Calculated properties

Formula & Space group & Case & Theory & Remark & Result \\
\hline
P₄PdSn₃ & Pmm2 & - & BEEF-vdW & - & DOS within ~0.4 eV of E_F 0.273 states/eV per atom \\
AgSb2Br12 & P-1 & +1.2% biaxial strain in the (001) plane & HSE06+D3(BJ) & - & DOS within ~0.4 eV of E_F 0.215 states/eV per atom \\
Ga₁₂Nb & Im3̄ & - & BEEF-vdW & - & DOS within ~0.4 eV of E_F 0.440 states/eV per atom \\
Mo2C & Pbcn & +0.5% biaxial strain in the (100) plane & OFR2 & - & DOS within ~0.4 eV of E_F 0.570 states/eV per atom \\
GdMg₂Pd & I4/mmm & - & r2SCAN & - & DOS within ~0.4 eV of E_F 0.476 states/eV per atom; Hill-averaged shear modulus G_H 10.98 GPa; VRH-averaged elastic modulus E 31.10 GPa; largest normal-mode wavenumber at the simulation cell's Brillouin-zone center 261.2 1/cm; maximum site-projected spin moment 7.450 μ_B; isotropic Poisson ratio (VRH) 0.416 \\
Mo₃NbSe₇Te & P3m1 & +2% isotropic strain within the (0001) plane & HSE06+D3(BJ) & doubtful: the average over energy may be far from the value at the Fermi level itself, and can even change the other way & DOS within ~0.4 eV of E_F 0.186 states/eV per atom \\
AlGaInTe₄ & I4̄ & - & PBEsol & - & DOS within ~0.4 eV of E_F 0.255 states/eV per atom \\
Au₄S₃ & I4₁/amd & - & HSE06 & - & DOS within ~0.4 eV of E_F 0.358 states/eV per atom \\
AuCuIr₄Zn₆ & C2/m & Immm-ordered & r²SCAN+SOC & - & DOS within ~0.4 eV of E_F 0.252 states/eV per atom; energy relative to the ordered C2/m structure -3.237 meV atom⁻¹ \\
Ru2TaVO8 & Imm2 & +1.2% biaxial strain in the (010) plane & r²SCAN+SOC & - & DOS within ~0.4 eV of E_F 0.430 states/eV per atom \\
Co₂Pd₃Pt₃ & Fmmm & - & LDA & not the ground state & DOS within ~0.4 eV of E_F 1.653 states/eV per atom; maximum site-projected spin moment 1.959 μ_B \\
As₄Zr₃ & I4̄3d & - & LDA & - & DOS within ~0.4 eV of E_F 0.276 states/eV per atom \\